According to DFT (PBEsol), the (110) face of Ti$_5$Mn$_4$Cu [P4/mmm] (t$_{film}$ = 8.4 Å) has a mean nearest-neighbour distance of 2.466 Å, a slab thickness d between the centres of the outermost atoms of 6.374 Å and a shortest interatomic distance of 2.393 Å. According to r2SCAN meta-GGA, the (110) surface of SrCa2Zn3 [P4/mmm] (7.8 Å film) has a mean nearest-neighbour distance of 3.111 Å, a slab thickness d between the centres of the outermost atoms of 5.698 Å and a shortest interatomic distance of 3.012 Å. At the r2SCAN meta-GGA level, the (110) face of dinickel boride [Fm$\bar{3}$m] (t$_{film}$ = 8.5 Å) shows a mean nearest-neighbour distance of 2.045 Å, a slab thickness d between the centres of the outermost atoms of 6.723 Å and a shortest interatomic distance of 2.019 Å. According to r2SCAN meta-GGA, the (001) face of CaIrIn$_4$ [Pmma] (t$_{film}$ = 7.4 Å) has a mean nearest-neighbour distance of 2.853 Å, a slab thickness d between the centres of the outermost atoms of 5.612 Å and a shortest interatomic distance of 2.658 Å.